Calculated properties

compound	space group	case	functional	remark	formation energy [eV]
MgCdSe2	I-42d	neutral Mg-on-Cd antisite, 32-atom cell, from the pure elements	DFT (PBEsol)	-	-1.31
TaMoS3Se	P3m1	neutral S-on-Ta antisite, 24-atom cell, from the pure elements	DFT (PBE)	doubtful: it includes the strain energy of another functional's geometry	4.46
CdMgGe₂As₄	I-4, no. 82	neutral germanium-on-magnesium antisite defect, 32-atom cell, μi = μi(pure element)	DFT (PBEsol)	doubtful: it includes the strain energy of another functional's geometry	1.80
Sc₂Ge₂Te₅	P-3m1, no. 164	neutral germanium self-interstitial, 36-atom cell, μi = μi(pure element)	rev-vdW-DF2	-	1.09
BaZn2P2	I4/mmm	neutral Zn vacancy, 25-atom cell, from the pure elements	PET-OMat-S (machine-learned potential)	-	1.71
barium titanate (BaTiO₃)	Pm, no. 6	neutral oxygen vacancy (next to 1 Ti), 30-atom cell, μi = μi(pure element)	DFT (PBE)	doubtful: it includes the strain energy of another functional's geometry	5.22
SnMg₂SiN₄	I-4, no. 82	neutral magnesium vacancy (site 1 of 2), 32-atom cell, μi = μi(pure element)	MACE-MPA-0 (machine-learned potential)	-	5.20
m-hafnium oxide	-	neutral oxygen vacancy (4-fold site), Hf-rich limit, 24-atom supercell	PET-OMat-S+D3(BJ) (machine-learned potential)	-	1.11